Computed values

Q: What does r2SCAN give for an In atom (bonded to 5 O; 3.66 Å from the defect) at interstitial H (charge +1; as a hydroxyl; nearest metals Ga at 2.5 Å, In at 2.7 Å, Ga at 2.9 Å, In at 3.1 Å and Zn at 3.1 Å) in amorphous InGaZnO4 (cooled at 3 K/ps) (remark: not checked against measurements; a learned potential made the glass; without the cell's charged background, about 0.2 eV higher per unit of positive charge; with the core hole its sign may differ)?
A: The initial-state In 1s binding-energy shift (relative to its element's mean in the defect-free film) is 0.71 eV and the initial-state In 1s binding-energy shift (relative to the same atom without the defect) is 0.13 eV.

Task: estimate the r2SCAN result for an In atom (bonded to 6 O; 3.50 Å from the defect) at an O vacancy (charge 0; the missing O was bonded to 1 In and 2 Ga; nearest metals In at 1.4 Å, Ga at 1.8 Å, Ga at 2.3 Å, In at 3.5 Å and In at 3.5 Å) in amorphous InGaZnO_x (In/Ga/Zn molar ratio 3/1/1) (remark: not checked against measurements; a learned potential made the glass; it may ionize in a larger cell; with the core hole its sign may differ).
Answer: initial-state In 1s binding-energy shift (relative to its element's mean in the defect-free film) -0.15 eV and initial-state In 1s binding-energy shift (relative to the same atom without the defect) -0.11 eV